Simulation summary

crystal	space group	case	theory	dNN(Zr) in the bulk [angstrom]	Löwdin atomic charge on Zr (bulk) [e]
cubic Mo	Im-3m, No. 229	Zr on Mo's site at the 1/2⟨111⟩ 71° mixed dislocation, 1/2⟨111⟩(110) slip system, dislocation line along ⟨111⟩, one defect every 8.1 Å along the dislocation	PBEsol	2.76	-0.11